With DFT (PBEsol), we obtain for orthorhombic MnNi5(010) (Cmmm, orthorhombic) (5.2 Å thick layer) a net magnetic moment of 0.9 μB per atom.